Computed values

(111) surface of iridium with 25% of its fcc hollows occupied by oxygen in a 2×2 superstructure, surface Ir atom (bonded to 9 Ir, and to C of the adsorbate; 1.1 Å below the adsorbate-free surface's top heavy atom) beside intact adsorbed Pt(MeCp)Me3, areal coverage of 0.98 per square nanometer by r²SCAN on r²SCAN+rVV10 geometries -> Bader atomic charge q(Ir) in the electronic ground state 0.04 e, final-state partial charge on Ir from Bader analysis, including the charge of the core hole -0.13 e
an extra Ir atom in amorphous Si3N4, charge 0, mean over cells by r²SCAN (remark: a learned potential made the glass; the guest binds to a flaw of the glass in some cells) -> atoms-in-molecules charge of Ir in the pre-migration state -0.43 e, initial-state total magnetic moment for migration 1 μ_B, nearest-neighbour distance of Ir in the initial state of migration 2.03 angstrom, elastic strain energy of the glass network at the start of migration 3.96 eV